Simulation summary

r2SCAN+rVV10 predicts that CaAcAsTe (R3m) has a CBM effective mass of 0.36 m_e.
r2SCAN+rVV10 gives SrEuCl4 (strontium europium chloride) (P4/mmm) a CBM effective mass of 0.72 m_e.
r2SCAN+rVV10 gives InSiPo (R-3m) a CBM effective mass of 0.13 m_e.
r2SCAN+rVV10 predicts that Li2Y2USe6 (lithium yttrium uranium selenide) (C2/m) has a CBM effective mass of 4.50 m_e.
r2SCAN+rVV10 gives RuBrCl5 (C2/c) a CBM effective mass of 10.00 m_e.
r2SCAN+U gives MnSeO3 (P21/c) a CBM effective mass of 3.80 m_e.
r2SCAN+rVV10 predicts that Tl3Pm2AcTe6 (thallium promethium actinium telluride) (C2/m) has a CBM effective mass of 0.59 m_e.
r2SCAN predicts that Li2PbTiO4 (lithium lead titanium oxide) (Pmn21) has a CBM effective mass of 0.93 m_e.